First-principles data

crystal	method	remark	result
cubic Ta3Al2C(110) contact to cubic CaO(100), coincidence cell 2	r²SCAN+rVV10 with HSE06 band edges	this method failed a lab check: a barrier's change between two metals on one substrate	electron barrier 1.22 eV; hole barrier 4.09 eV
cubic LiF(100) deposited on orthorhombic FeP2(101)	r²SCAN+rVV10	-	work of separation 0.390 J/m²; shortest distance across 2.89 Å; interface dipole -0.742 eV
hexagonal Os(10-10) deposited on tetragonal NbBO4(110)	r²SCAN+rVV10	this method failed a lab check: work of separation	work of separation 1.97 J/m²
cubic Ir(110) deposited on tetragonal CuGaSe2(110)	r²SCAN+rVV10	this method failed a lab check: work of separation	work of separation 2.80 J/m²
cubic V3Si(110) deposited on cubic NdPdBi(110)	r²SCAN+rVV10	this method failed a lab check: work of separation	work of separation 2.80 J/m²
orthorhombic Ni2Si(101) contact to tetragonal RbAgO(110)	r²SCAN+rVV10 with HSE06 band edges	this method failed a lab check: a barrier's change between two metals on one substrate	electron barrier 0.785 eV; hole barrier 2.10 eV
P-3m1 PtSe2(0001) on Fm-3m PbTe(100)	r²SCAN+rVV10	-	shortest distance across 3.39 Å; interface dipole 0.480 eV
P2/c ScTaO4(110) on Pm-3m BaSnO3(110)	r²SCAN+rVV10 with HSE06 band edges	-	valence offset (film less substrate) -0.568 eV; conduction offset (film less substrate) 2.64 eV
GaSe/WSe2 heterobilayer	r²SCAN+rVV10 with HSE06 band edges	-	electron barrier from the lower sheet into the upper 0.167 eV
interface of InxGa1−xAs (x = 0.875) with In0.8125Al0.0625Ga0.125As0.4375Sb0.5625, coherently strained to (001)-oriented In0.875Al0.125As	HSE06+SOC	-	electron barrier from the first layer into the second 0.410 eV; hole barrier from the first layer into the second -0.549 eV; theoretical first layer's gap 0.338 eV; theoretical second layer's gap 0.199 eV
Hf5Si3 on Si(001)	DFT-r2SCAN	-	interface energy 0.959 J/m²
orthorhombic NbB(111) deposited on monoclinic NbSb2(20-1)	r²SCAN+rVV10	-	work of separation 2.20 J/m²; shortest distance across 2.42 Å; contact potential -0.617 eV
orthorhombic Fe3C(110) deposited on trigonal BaMg2P2(10-11)	r²SCAN+rVV10	-	shortest distance across 2.28 Å; interface dipole 2.24 eV
orthorhombic LaAsTe(001) deposited on cubic Ge(100)	r²SCAN+rVV10	-	shortest distance across 2.59 Å; interface dipole -1.02 eV
cubic NaBr(100) deposited on tetragonal MgF2(100)	r²SCAN+rVV10	-	work of separation 0.211 J/m²; shortest distance across 2.42 Å; interface dipole -0.135 eV
amorphous Hf2Ta2O9/GaN insulator-semiconductor interface	dielectric-dependent PBE0	a learned potential made the glass	theoretical insulator gap 5.88 eV